Simulation summary

At the ωB97M-V/SMD//B3LYP-D4 level, the aqueous cleavage of the Sn-O bond of Sn(OH)3-OSi(OH)3 (a cluster model of a silicate of Sn) by acid hydrolysis with H3O⁺ (3 further explicit waters, etchant at 1 mol/L, hydrolysis) (remark: this method missed its lab check; the change with temperature is unreliable; the metal has fewer neighbors than in many solids, so may react far more easily than its film; the metal may hold too few waters; ωB97M-V's barriers on metals are below measured ones; forms with a further bridge, which can be much lower, were left out) shows a Δ‡G at 80 °C (greatest increase from the reactants or any preceding local minimum) of 45.8 kJ mol⁻¹, a log10 k (Eyring, per bond, k in s⁻¹, 80 °C, 1 M etchant) of 6.1, a Δ‡G at 160 °C (greatest increase from the reactants or any preceding local minimum) of 47.1 kJ mol⁻¹ and a log10 k (Eyring, per bond, k in s⁻¹, 160 °C, 1 M etchant) of 7.3.
According to ωB97M-V/SMD//B3LYP-D4, the aqueous cleavage of the Si-O bond of Si(OSi(OH)3)F2-OSi(OH)3 (a cluster model of SiO2) by water (3 further explicit waters, in pure water, associative path) (remark: this method missed its lab check; the change with temperature is unreliable) has a Δ‡G at 80 °C (greatest increase from the reactants or any preceding local minimum) of 49.3 kJ mol⁻¹, a common logarithm of the transition-state theory (TST) rate per bond per second in pure water at 80 °C of 5.6, a Δ‡G at 160 °C (greatest increase from the reactants or any preceding local minimum) of 64.8 kJ mol⁻¹ and a common logarithm of the transition-state theory (TST) rate per bond per second in pure water at 160 °C of 5.1.
According to ωB97M-V/SMD//B3LYP-D4, OH⁻-mediated Zr–O bond scission in the ZrO2 model cluster Zr(OH)2F-OZr(OH)3 in water (3 further explicit waters, etchant at 1 mol/L, hydrolysis) (remark: this method missed its lab check; the change with temperature is unreliable; the metal has fewer neighbors than in many solids, so may react far more easily than its film; the metal may hold too few waters; ωB97M-V's barriers on metals are below measured ones; forms with a further bridge, which can be much lower, were left out) has a Δ‡G at 80 °C (greatest increase from the reactants or any preceding local minimum) of 57.5 kJ mol⁻¹ and a log10 k (Eyring, per bond, k in s⁻¹, 80 °C, 1 M etchant) of 4.4.
At the ωB97M-V/SMD//B3LYP-D4 level, the oxidation of the Si–C bond in low-k OSG (modeled as a Si(OSiH3)3-CH3 cluster) by H2O2 in water (3 further explicit waters, etchant at 1 mol/L, multistep oxidation) (remark: this method missed its lab check; the change with temperature is unreliable; probably too high, as this functional overestimates saddles with a long O-O bond) shows a Δ‡G at 80 °C (greatest increase from the reactants or any preceding local minimum) of 189.1 kJ mol⁻¹ and a log10 k (Eyring, per bond, k in s⁻¹, 80 °C, 1 M etchant) of -15.1.
According to ωB97M-V/SMD//B3LYP-D4, OH⁻-mediated Ga–As bond scission in the GaAs model cluster Ga(OH)2(H2O)-AsH2 in water (3 further explicit waters, etchant at 1 mol/L, hydrolysis) (remark: this method missed its lab check; the change with temperature is unreliable; the metal has fewer neighbors than in many solids, so may react far more easily than its film; the metal may hold too few waters; ωB97M-V's barriers on metals are below measured ones) has a Δ‡G at 80 °C (greatest increase from the reactants or any preceding local minimum) of 82.7 kJ mol⁻¹ and a log10 k (Eyring, per bond, k in s⁻¹, 80 °C, 1 M etchant) of 0.6.
According to ωB97M-V/SMD//B3LYP-D4, the aqueous cleavage of the Si-Si bond of SiH3-SiH3 (a cluster model of silicon) by F⁻ (3 further explicit waters, etchant at 1 mol/L, associative path) (remark: this method missed its lab check; the change with temperature is unreliable) has a Δ‡G at 80 °C (greatest increase from the reactants or any preceding local minimum) of 95.7 kJ mol⁻¹ and a log10 k (Eyring, per bond, k in s⁻¹, 80 °C, 1 M etchant) of -1.3.
According to ωB97M-V/SMD//B3LYP-D4, the aqueous cleavage of the Ge-O bond of GeCl3-OGeH3 (a cluster model of GeO2) by F⁻ (3 further explicit waters, etchant at 1 mol/L, associative path) (remark: this method missed its lab check; the change with temperature is unreliable; rough, as its top isn't a saddle) has a Δ‡G at 80 °C (greatest increase from the reactants or any preceding local minimum) of 52.4 kJ mol⁻¹ and a log10 k (Eyring, per bond, k in s⁻¹, 80 °C, 1 M etchant) of 5.1.
According to ωB97M-V/SMD//B3LYP-D4, Si–O scission in Si(OCH3)2(CH2CH2CH3)-OCH3 by OH⁻(aq) (3 further explicit waters, etchant at 1 mol/L, associative path) (remark: this method missed its lab check; the change with temperature is unreliable) has a Δ‡G at 80 °C (greatest increase from the reactants or any preceding local minimum) of 89.9 kJ mol⁻¹ and a log10 k (Eyring, per bond, k in s⁻¹, 80 °C, 1 M etchant) of -0.4.
At the ωB97M-V/SMD//B3LYP-D4 level, Si–Si bond rupture in aqueous medium with OH⁻ as the etching species (silicon represented by the cluster SiH2(OH)–SiH2SiH3) (3 further explicit waters, etchant at 1 mol/L, associative path) (remark: this method missed its lab check; the change with temperature is unreliable) shows a Δ‡G at 80 °C (greatest increase from the reactants or any preceding local minimum) of 48.4 kJ mol⁻¹ and a log10 k (Eyring, per bond, k in s⁻¹, 80 °C, 1 M etchant) of 5.7.
At the ωB97M-V/SMD//B3LYP-D4 level, the aqueous oxidation of the Si-Si bond of SiH2-Si on an edge of a ten-atom cage cut from silicon and capped with H, as on a (100) face (a cluster model of silicon) by H2O2 (3 further explicit waters, etchant at 1 mol/L, multistep oxidation) (remark: this method missed its lab check; the change with temperature is unreliable; a lower path may exist) shows a Δ‡G at 80 °C (greatest increase from the reactants or any preceding local minimum) of 139.7 kJ mol⁻¹ and a log10 k (Eyring, per bond, k in s⁻¹, 80 °C, 1 M etchant) of -7.8.
According to ωB97M-V/SMD//B3LYP-D4, the aqueous cleavage of the Si-N bond of SiCl(OH)2-NHSiH3 (a cluster model of nitride with leftover Cl) by water (3 further explicit waters, in pure water, associative path) (remark: this method missed its lab check; the change with temperature is unreliable; ωB97M-V's Si-N barriers are far below those from measured etch rates) has a Δ‡G at 80 °C (greatest increase from the reactants or any preceding local minimum) of 67.3 kJ mol⁻¹, a common logarithm of the transition-state theory (TST) rate per bond per second in pure water at 80 °C of 2.9, a Δ‡G at 160 °C (greatest increase from the reactants or any preceding local minimum) of 82.7 kJ mol⁻¹ and a common logarithm of the transition-state theory (TST) rate per bond per second in pure water at 160 °C of 3.0.
According to ωB97M-V/SMD//B3LYP-D4, Ge–Si bond oxidation in Ge(SiH3)(OH)2-SiH3 (SiGe cluster model) by aqueous HOCl (3 further explicit waters, etchant at 1 mol/L, multistep oxidation) (remark: this method missed its lab check; the change with temperature is unreliable; ωB97M-V's barriers for Ge and SiGe are far above those from measured etch rates) has a Δ‡G at 80 °C (greatest increase from the reactants or any preceding local minimum) of 76.6 kJ mol⁻¹ and a log10 k (Eyring, per bond, k in s⁻¹, 80 °C, 1 M etchant) of 1.5.
At the ωB97M-V/SMD//B3LYP-D4 level, Si-C bond breaking by the HF/H3O⁺ pair in the water-solvated Si(OH)3-CH3 cluster model of a low-dielectric-constant organosilicate (3 further explicit waters, etchant at 1 mol/L, its parts already together, associative path) (remark: this method missed its lab check; the change with temperature is unreliable) shows a Δ‡G at 80 °C (greatest increase from the reactants or any preceding local minimum) of 168.9 kJ mol⁻¹ and a log10(k_Eyring/s⁻¹) per bond at 80 °C with 1 mol/L pre-associated etchant of -12.1.
At the ωB97M-V/SMD//B3LYP-D4 level, the aqueous cleavage of the Sn-O bond of Sn(CH3)(OH)2-OSn(OH)2CH3 (a cluster model of a tin-oxo resist) by H2PO4⁻ (3 further explicit waters, etchant at 1 mol/L, a path on which the metal first binds the new group) (remark: this method missed its lab check; the change with temperature is unreliable; the metal has fewer neighbors than in many solids, so may react far more easily than its film; the metal may hold too few waters; ωB97M-V's barriers on metals are below measured ones; forms with a further bridge, which can be much lower, were left out) shows a Δ‡G at 80 °C (greatest increase from the reactants or any preceding local minimum) of 38.7 kJ mol⁻¹, a log10 k (Eyring, per bond, k in s⁻¹, 80 °C, 1 M etchant) of 7.1, a Δ‡G at 160 °C (greatest increase from the reactants or any preceding local minimum) of 39.1 kJ mol⁻¹ and a log10 k (Eyring, per bond, k in s⁻¹, 160 °C, 1 M etchant) of 8.2.
At the ωB97M-V/SMD//B3LYP-D4 level, the reaction of the silicon oxynitride model cluster SiF3-OSi(NH2)3 with aqueous F⁻ to break the Si–O bond (3 further explicit waters, etchant at 1 mol/L, associative path) (remark: this method missed its lab check; the change with temperature is unreliable) shows a Δ‡G at 80 °C (greatest increase from the reactants or any preceding local minimum) of 50.0 kJ mol⁻¹ and a log10 k (Eyring, per bond, k in s⁻¹, 80 °C, 1 M etchant) of 5.5.
At the ωB97M-V/SMD//B3LYP-D4 level, F⁻-mediated splitting of Sn(OH)3-OSn(OH)3 (SnO2 model cluster) at its Sn–O bond under aqueous conditions (1 further explicit water, etchant at 1 mol/L, a path on which the metal first binds the new group) (remark: this method missed its lab check; the change with temperature is unreliable; the metal has fewer neighbors than in many solids, so may react far more easily than its film; the metal may hold too few waters; with so few waters the separated reactants lie too high, so the etchant seems too reactive; ωB97M-V's barriers on metals are below measured ones; forms with a further bridge, which can be much lower, were left out) shows a Δ‡G at 80 °C (greatest increase from the reactants or any preceding local minimum) of 71.7 kJ mol⁻¹ and a log10 k (Eyring, per bond, k in s⁻¹, 80 °C, 1 M etchant) of 2.3.
At the ωB97M-V/SMD//B3LYP-D4 level, aqueous acid attack by H3O⁺ on cluster-modeled low-k organosilicate (Si(CH3)2F-OSiH3) with hydrolytic Si-O bond rupture (3 further explicit waters, etchant at 1 mol/L, associative path) (remark: this method missed its lab check; the change with temperature is unreliable; probably too high, as the hydronium must stay beside the bond) shows a Δ‡G at 80 °C (greatest increase from the reactants or any preceding local minimum) of 107.6 kJ mol⁻¹, a log10 k (Eyring, per bond, k in s⁻¹, 80 °C, 1 M etchant) of -3.1, a Δ‡G at 160 °C (greatest increase from the reactants or any preceding local minimum) of 123.1 kJ mol⁻¹ and a log10 k (Eyring, per bond, k in s⁻¹, 160 °C, 1 M etchant) of -1.9.
At the ωB97M-V/SMD//B3LYP-D4 level, the aqueous oxidation of the Ge-Si bond of Ge(GeH3)(SiH3)(OH)-SiH3 (a cluster model of SiGe) by H2O2 (3 further explicit waters, etchant at 1 mol/L, multistep oxidation) (remark: this method missed its lab check; the change with temperature is unreliable; ωB97M-V's barriers for Ge and SiGe are far above those from measured etch rates) shows a Δ‡G at 80 °C (greatest increase from the reactants or any preceding local minimum) of 97.0 kJ mol⁻¹ and a log10 k (Eyring, per bond, k in s⁻¹, 80 °C, 1 M etchant) of -1.5.
At the ωB97M-V/SMD//B3LYP-D4 level, Si–Si bond rupture in aqueous medium with OH⁻ as the etching species (silicon represented by the cluster SiH2(OH)–SiH(SiH3)2) (3 further explicit waters, etchant at 1 mol/L, direct path with no adduct) (remark: this method missed its lab check; the change with temperature is unreliable) shows a Δ‡G at 80 °C (greatest increase from the reactants or any preceding local minimum) of 72.6 kJ mol⁻¹ and a log10 k (Eyring, per bond, k in s⁻¹, 80 °C, 1 M etchant) of 2.1.
According to ωB97M-V/SMD//B3LYP-D4, the aqueous cleavage of the Si-H bond of Si(GeH3)(OH)2-H (a cluster model of SiGe) by HF2⁻ (3 further explicit waters, etchant at 1 mol/L, associative path) (remark: this method missed its lab check; the change with temperature is unreliable) has a Δ‡G at 80 °C (greatest increase from the reactants or any preceding local minimum) of 64.7 kJ mol⁻¹ and a log10 k (Eyring, per bond, k in s⁻¹, 80 °C, 1 M etchant) of 3.3.
At the ωB97M-V/SMD//B3LYP-D4 level, H2F3⁻-mediated Ge–Si bond scission in the SiGe model cluster Ge(SiH3)(OH)2-SiH3 in water (3 further explicit waters, etchant at 1 mol/L, direct path with no adduct) (remark: this method missed its lab check; the change with temperature is unreliable; ωB97M-V's barriers for Ge and SiGe are far above those from measured etch rates) shows a Δ‡G at 80 °C (greatest increase from the reactants or any preceding local minimum) of 148.2 kJ mol⁻¹ and a log10 k (Eyring, per bond, k in s⁻¹, 80 °C, 1 M etchant) of -9.1.
According to ωB97M-V/SMD//B3LYP-D4, the aqueous cleavage of the Si-C bond of Si(OH)3-C2H5 (a cluster model of a low-k film, as made or after a plasma) by water (3 further explicit waters, in pure water, dissociative path) (remark: this method missed its lab check; the change with temperature is unreliable) has a Δ‡G at 80 °C (greatest increase from the reactants or any preceding local minimum) of 215.2 kJ mol⁻¹, a common logarithm of the transition-state theory (TST) rate per bond per second in pure water at 80 °C of -19.0, a Δ‡G at 160 °C (greatest increase from the reactants or any preceding local minimum) of 229.5 kJ mol⁻¹ and a common logarithm of the transition-state theory (TST) rate per bond per second in pure water at 160 °C of -14.7.
At the ωB97M-V/SMD//B3LYP-D4 level, the Ge–H bond-breaking reaction between the HF2⁻ anion and the Ge model cluster Ge(GeH3)(OH)2-H with water as solvent (3 further explicit waters, etchant at 1 mol/L, associative path) (remark: this method missed its lab check; the change with temperature is unreliable; ωB97M-V's barriers for Ge and SiGe are far above those from measured etch rates) shows a Δ‡G at 80 °C (greatest increase from the reactants or any preceding local minimum) of 123.8 kJ mol⁻¹ and a log10 k (Eyring, per bond, k in s⁻¹, 80 °C, 1 M etchant) of -5.4.
According to ωB97M-V/SMD//B3LYP-D4, the aqueous-phase reaction of OH⁻ with GeF3-GeH3 (Ge cluster model) that breaks the Ge-Ge bond (3 further explicit waters, etchant at 1 mol/L, associative path) (remark: this method missed its lab check; the change with temperature is unreliable; ωB97M-V's barriers for Ge and SiGe are far above those from measured etch rates) has a Δ‡G at 80 °C (greatest increase from the reactants or any preceding local minimum) of 138.8 kJ mol⁻¹ and a log10 k (Eyring, per bond, k in s⁻¹, 80 °C, 1 M etchant) of -7.7.